Simulation summary

compound & space group & system & theory & remark & result \\
\hline
TiF$_3$* dissociation into TiF$_2$* and F* on Si-terminated C54 TiSi$_2$(111) with 8.8 Si adatoms per nm² & - & slab area 1.36 × 10⁻¹⁴ cm² per cell & rev-vdW-DF2 & - & Ti-F separation at the saddle point for the dissociating bond 3.50 Å; magnitude of the imaginary vibrational wavenumber at the saddle point, slab kept rigid 34 cm^-1; net atomic Bader charges summed over the adsorbate in the transition state -0.37 e; ΔZPE‡ (forward) -0.01 eV \\
zinc-blende SiGe & F-43m & B on Ge's site next to interstitial H, an ordered alloy, charge -1, spin 1/2, about C3v symmetry, nucleus: Si with 4 Ge at 2.40 to 2.41 Å, 6.79 Å from the atom with the most spin, mean of 3 alike & DD-PBE0 on HSE06 geometries & this charge is never the stable one; probably depends on the cell's size & net spin within the atom's Voronoi cell 0.002 electrons \\